Calculated properties

With DFT-r2SCAN, we obtain for NiIrB [Fdd2] a sizes of spin moments (with spin-orbit coupling, Ni) of 0.30 μB and a net spin moment (with spin-orbit coupling) of 0.30 μB per formula unit.

Calculations on La4RhPtBr2 [P2/m] with r²SCAN+rVV10 yield a states at Fermi level with spin-orbit coupling of 0.69 per eV per atom.

With DFT-HSE06, we obtain for Cs2LiAgF4 [I-4] a computed least direct gap of 4.71 eV and a computed band gap with spin-orbit coupling of 4.63 eV.

With DFT-r2SCAN, we obtain for Pt3Sb [Cmmm] an interband ε2 (0.5 eV) of 27, an interband ε2 (0.75 eV) of 26, an interband ε2 (1 eV) of 26, an interband ε2 (1.25 eV) of 29, an interband ε2 (1.5 eV) of 31 and an interband ε2 (2 eV) of 33.